Simulation summary

HSE06 predicts that V2Pt3Pd (Cmmm) has a D(E) averaged from about 0.2 eV below to about 0.2 eV above E_F of 0.608 states/eV per atom. SG4 gives Y4CSn2 (I4/mmm) (remark: doubtful: it includes the strain energy of another functional's geometry) a formation energy of -0.8 eV per atom. PET-OMAD-S (machine-learned potential) gives the (010) surface of Ir2S3 (Pbcn) (12.0 Å film) a surface formation energy of 1.4 J m-2. PBEsol predicts that Co5Si3 (P6_3/mcm, No. 193) has a D(E) averaged from about 0.4 eV below to about 0.4 eV above E_F of 0.970 states/eV per atom, a spin polarization ratio near the Fermi energy of -42.88 % and a largest single-site spin moment (m_max) of 0.752 Bohr magnetons. HISS predicts that arsenic on the phosphorus site (As_P) in LaFe2PN (Cmcm, No. 63) (1/6 substitution) (remark: doubtful: the cell isn't fully relaxed) has a D(E) averaged from about 0.4 eV below to about 0.4 eV above E_F of 0.149 states/eV per atom, a spin polarization ratio near the Fermi energy of -73.43 %, a cell spin magnetic moment of 41.68 Bohr magnetons and a largest single-site spin moment (m_max) of 3.253 Bohr magnetons. r2SCAN gives gold on the molybdenum site (Au_Mo) (site 2 of 2) in MoN (P6_3/mmc, No. 194) (1/16 substitution) a substitutional energy of 5.6 eV. r2SCAN-L predicts that aluminum on the germanium site (Al_Ge) in skutterudite BaPt4Ge12 (4.17% Al substitution) has a D(E) averaged from about 0.4 eV below to about 0.4 eV above E_F of 0.487 states/eV per atom. HISS gives a (0001) film of Rh2Ni3 (thickness ≈ 10 Å, indexed as {111} in the underlying cubic cell, Co substituted for the outermost Ni) (remark: doubtful) a work function Φ of 4.3 eV. optB86b-vdW predicts that Sr4Mg4GaSiSn2 (Pm) (remark: doubtful: it includes the strain energy of another functional's geometry) has a formation energy of -0.5 eV per atom. EV93 predicts that hafnium on the zirconium site (Hf_Zr) in ordered Zr0.5Ti0.5F3 (R-3m, No. 166) (1/4 substitution) has a D(E) averaged from about 0.4 eV below to about 0.4 eV above E_F of 0.479 states/eV per atom, a cell spin magnetic moment of 0.000 Bohr magnetons and a largest single-site spin moment (m_max) of 1.508 Bohr magnetons. r2SCAN gives the (001) surface of AgCu3 (P4/nmm) (13.7 Å film) an average nearest-neighbour interatomic distance of 2.534 Å, a geometric slab thickness excluding atomic radii of 11.39 Å and a minimum interatomic distance of 2.476 Å. PBEsol gives HfIrIn (P-62m, No. 189) a D(E) averaged from about 0.2 eV below to about 0.2 eV above E_F of 0.384 states/eV per atom, a VRH shear modulus G of 64.27 GPa, a polycrystalline Young's modulus (Hill) of 171.6 GPa, an elastic constant C11 of 276.3 GPa, an elastic constant C12 of 171.2 GPa and an elastic constant C13 of 132.5 GPa. HSE06 gives YScCSe (P-3m1) a D(E) averaged from about 0.4 eV below to about 0.4 eV above E_F of 0.023 states/eV per atom. LDA gives Zn substituting for Ga in GaAl2B2N5 (Imm2) (1 in 5) (remark: doubtful: the moment doesn't fit the electron count, so bands are partly filled on this k-mesh) a cell spin magnetic moment of 0.778 Bohr magnetons and a largest single-site spin moment (m_max) of 0.096 Bohr magnetons. rVV10 gives Ta2Mo2CN3 (P3m1, No. 156) a D(E) averaged from about 0.4 eV below to about 0.4 eV above E_F of 0.344 states/eV per atom. HISS gives PtNi3 (R-3m, No. 166) a D(E) averaged from about 0.2 eV below to about 0.2 eV above E_F of 0.199 states/eV per atom, a spin polarization ratio near the Fermi energy of 16.61 % and a largest single-site spin moment (m_max) of 1.192 Bohr magnetons. HSE03 gives the (010) surface of Sr3Mg2Au3Sn (Amm2) (13.5 Å film) (remark: doubtful: it includes the strain energy of another functional's geometry) a surface formation energy of 0.8 J m-2. PBEsol gives Co2Hf3Si4 (C2/m, No. 12) a calculated energy gap of 0.0 eV. PBEsol predicts that the (101) surface of Mn2B (I4/mcm, No. 140) (4.7 Å thick film) (remark: doubtful) has an average nearest-neighbour interatomic distance of 2.048 Å, a geometric slab thickness excluding atomic radii of 3.779 Å and a minimum interatomic distance of 1.957 Å. PBEsol predicts that Tl substituting for Ga in Co2Ga2Ge (P-3m1) (1 in 12) has a D(E) averaged from about 0.4 eV below to about 0.4 eV above E_F of 0.652 states/eV per atom. HSEsol gives the (10-11) surface of Mg4Pt2Ag (R-3m) (11.5 Å film) a work function Φ of 3.5 eV. AM05 gives Mn2FeGaN (P4/mmm, No. 123) a D(E) averaged from about 0.4 eV below to about 0.4 eV above E_F of 0.890 states/eV per atom, a spin polarization ratio near the Fermi energy of -17.26 % and a largest single-site spin moment (m_max) of 1.118 Bohr magnetons. PBEsol gives cadmium on the iridium site (Cd_Ir) in Sr4IrO6 (R-3c, No. 167) (1/4 substitution) a substitutional energy of 0.4 eV. HSE06 predicts that TiGeO4 (I-4m2, No. 119) has a calculated energy gap of 4.1 eV.